{"compound": "MnPdTeO6", "space_group": "P-31c", "method": "r2SCAN+U", "formation energy per atom [eV per atom]": -1.24}